Computed values

compound & space group & theory & lowest ω_opt(Γ) (< 0 if imaginary) [cm^-1] & relative permittivity εr (electronic contribution, averaged over directions) & zero-frequency electronic refractive index (directional average) \\
\hline
orthorhombic C6H4IN3 & Fdd2, #43 & r2SCAN+D3(BJ) & 19.54 & 3.272 & 1.809 \\